{"compound": "hexagonal LaZn₅ (10-10)/tetragonal Ga₂AsP (001) [zincblende (100)] interface", "method": "r2SCAN+rVV10", "remark": "this method failed a lab check: work of separation", "work per unit area to separate the interface into two free surfaces [J/m²]": 1.90}
{"compound": "fcc gold (111)/hexagonal gallium(II) sulfide (0001) interface", "method": "r2SCAN+rVV10", "remark": "this method failed a lab check: work of separation", "work per unit area to separate the interface into two free surfaces [J/m²]": 0.481}
{"compound": "Pnma MoO3(100) on Fd-3m Si(110)", "method": "r2SCAN+rVV10", "work per unit area to separate the interface into two free surfaces [J/m²]": 1.81, "shortest interatomic distance across the interface [Å]": 1.64, "potential step due to the interface dipole [eV]": 1.54}
{"compound": "rock-salt magnesium oxide (100)/rhombohedral RbTbS₂ (0001) interface", "method": "r2SCAN+rVV10", "work per unit area to separate the interface into two free surfaces [J/m²]": 0.141, "shortest interatomic distance across the interface [Å]": 3.80, "potential step due to the interface dipole [eV]": 0.147}
{"compound": "cubic rubidium fluoride (100)/hexagonal molybdenum disulfide (0001) interface", "method": "r2SCAN+rVV10", "work per unit area to separate the interface into two free surfaces [J/m²]": 0.253, "shortest interatomic distance across the interface [Å]": 3.49, "potential step due to the interface dipole [eV]": -0.294}
{"compound": "Fm-3m Al(100) on Fm-3m MgO(100), fit 2", "method": "r2SCAN+rVV10", "remark": "this method failed a lab check: work of separation", "work per unit area to separate the interface into two free surfaces [J/m²]": 0.620}
{"compound": "cubic titanium carbide (100)/rock-salt cadmium oxide (100) interface", "method": "r2SCAN+rVV10", "remark": "this method failed a lab check: work of separation", "work per unit area to separate the interface into two free surfaces [J/m²]": 1.01}
{"compound": "fcc platinum (100)/tetragonal lead chlorofluoride (001) interface", "method": "r2SCAN+rVV10", "remark": "this method failed a lab check: work of separation", "work per unit area to separate the interface into two free surfaces [J/m²]": 0.935}
{"compound": "Cmcm CaSO4(010) on Pca21 HfO2(100)", "method": "r2SCAN+rVV10", "work per unit area to separate the interface into two free surfaces [J/m²]": 0.830, "shortest interatomic distance across the interface [Å]": 2.36, "potential step due to the interface dipole [eV]": -0.579}
{"compound": "Fm-3m MgO(100) on Pm-3m Ca3PN(100)", "method": "r2SCAN+rVV10", "work per unit area to separate the interface into two free surfaces [J/m²]": 0.665, "shortest interatomic distance across the interface [Å]": 2.12, "potential step due to the interface dipole [eV]": -0.318}
{"compound": "Fm-3m Ir(111) on P63/mmc Pm(0001)", "method": "r2SCAN+rVV10", "work per unit area to separate the interface into two free surfaces [J/m²]": 4.48, "shortest interatomic distance across the interface [Å]": 2.60, "contact potential difference [eV]": 2.23}
{"compound": "rock-salt lithium fluoride (100)/cubic calcium sulfide (100) interface, fit 2", "method": "r2SCAN+rVV10", "work per unit area to separate the interface into two free surfaces [J/m²]": 0.382, "shortest interatomic distance across the interface [Å]": 2.49, "potential step due to the interface dipole [eV]": -0.698}
{"compound": "R-3m Ba3Nb2O8(0001) on P-3m1 Pr2O3(0001)", "method": "r2SCAN+rVV10", "work per unit area to separate the interface into two free surfaces [J/m²]": 0.778, "shortest interatomic distance across the interface [Å]": 2.43, "potential step due to the interface dipole [eV]": -1.98}
{"compound": "α-Ti₃AlC₂ (0001)/cubic silicon (100) interface", "method": "r2SCAN+rVV10", "remark": "this method failed a lab check: work of separation", "work per unit area to separate the interface into two free surfaces [J/m²]": 3.72}
{"compound": "Pa-3 PdSb2(100) on R-3m YOF(0001)", "method": "r2SCAN+rVV10", "remark": "this method failed a lab check: work of separation", "work per unit area to separate the interface into two free surfaces [J/m²]": 0.270}
{"compound": "cubic cadmium selenide (110)/rhombohedral RbLuSe₂ (10-14) interface", "method": "r2SCAN+rVV10", "work per unit area to separate the interface into two free surfaces [J/m²]": 0.538, "shortest interatomic distance across the interface [Å]": 2.70, "potential step due to the interface dipole [eV]": 1.23}
{"compound": "hexagonal magnesium (0001)/tetragonal tetrapalladium sulfide (100) interface", "method": "r2SCAN+rVV10", "work per unit area to separate the interface into two free surfaces [J/m²]": 3.32, "shortest interatomic distance across the interface [Å]": 2.49, "contact potential difference [eV]": -0.997}
{"compound": "cubic rubidium hexachlorostannate (111)/cubic cesium hexachloroplatinate (111) interface", "method": "r2SCAN+rVV10", "work per unit area to separate the interface into two free surfaces [J/m²]": 0.341, "shortest interatomic distance across the interface [Å]": 3.51, "potential step due to the interface dipole [eV]": 0.195}
{"compound": "Pm-3m TbMg(100) on P42/nmc ZrO2(100)", "method": "r2SCAN+rVV10", "remark": "this method failed a lab check: work of separation", "work per unit area to separate the interface into two free surfaces [J/m²]": 1.88}
{"compound": "orthorhombic BaPd (111)/L12 NbRh₃ (100) interface", "method": "r2SCAN+rVV10", "work per unit area to separate the interface into two free surfaces [J/m²]": 2.31, "shortest interatomic distance across the interface [Å]": 2.58, "contact potential difference [eV]": -1.91}
{"compound": "Fm-3m YSb(100) on Fd-3m Ge(100)", "method": "r2SCAN+rVV10", "remark": "this method failed a lab check: work of separation", "work per unit area to separate the interface into two free surfaces [J/m²]": 1.19}
{"compound": "rhombohedral gallium oxide (0001)/rhombohedral alumina (0001) interface", "method": "r2SCAN+rVV10", "work per unit area to separate the interface into two free surfaces [J/m²]": 4.01, "shortest interatomic distance across the interface [Å]": 1.97, "potential step due to the interface dipole [eV]": -0.302}
{"compound": "rhombohedral aluminum fluoride (0001)/orthorhombic platinum tetrafluoride (010) interface, fit 2", "method": "r2SCAN+rVV10", "work per unit area to separate the interface into two free surfaces [J/m²]": 0.896, "shortest interatomic distance across the interface [Å]": 1.83, "potential step due to the interface dipole [eV]": -0.288}
{"compound": "tetragonal zinc germanium arsenide (110)/cubic germanium (110) interface", "method": "r2SCAN+rVV10", "work per unit area to separate the interface into two free surfaces [J/m²]": 2.08, "shortest interatomic distance across the interface [Å]": 2.39, "potential step due to the interface dipole [eV]": -0.0411}
{"compound": "cubic gallium arsenide (110)/orthorhombic lead zirconate (001) interface", "method": "r2SCAN+rVV10", "work per unit area to separate the interface into two free surfaces [J/m²]": 0.726, "shortest interatomic distance across the interface [Å]": 1.94, "potential step due to the interface dipole [eV]": 1.91}
{"compound": "sulvanite-type copper vanadium selenide (110)/hexagonal tungsten disulfide (0001) interface", "method": "r2SCAN+rVV10", "work per unit area to separate the interface into two free surfaces [J/m²]": 0.401, "shortest interatomic distance across the interface [Å]": 2.20, "potential step due to the interface dipole [eV]": 0.388}
{"compound": "P63/mmc GaSe(0001) on P63mc BeO(11-20)", "method": "r2SCAN+rVV10", "work per unit area to separate the interface into two free surfaces [J/m²]": 0.298, "shortest interatomic distance across the interface [Å]": 3.10, "potential step due to the interface dipole [eV]": -0.0616}
{"compound": "tetragonal PdHg (101)/orthorhombic phosphorus pentoxide (100) interface", "method": "r2SCAN+rVV10", "remark": "this method failed a lab check: work of separation", "work per unit area to separate the interface into two free surfaces [J/m²]": 0.237}
{"compound": "hexagonal carbon (0001)/tetragonal lead tetrafluoride (001) interface", "method": "r2SCAN+rVV10", "remark": "this method failed a lab check: work of separation", "work per unit area to separate the interface into two free surfaces [J/m²]": 0.436}
{"compound": "P42/mnm MgF2(100) on Ia-3 Gd2O3(110)", "method": "r2SCAN+rVV10", "work per unit area to separate the interface into two free surfaces [J/m²]": 1.12, "shortest interatomic distance across the interface [Å]": 1.91, "potential step due to the interface dipole [eV]": 1.98}
{"compound": "cubic zirconium dodecaboride (100)/orthorhombic magnesium silicon nitride (010) interface, fit 2", "method": "r2SCAN+rVV10", "remark": "this method failed a lab check: work of separation", "work per unit area to separate the interface into two free surfaces [J/m²]": 3.57}
{"compound": "Cmcm CaSO4(001) on Pnma Ca2GeO4(101), fit 2", "method": "r2SCAN+rVV10", "work per unit area to separate the interface into two free surfaces [J/m²]": 0.853, "shortest interatomic distance across the interface [Å]": 2.26, "potential step due to the interface dipole [eV]": 2.06}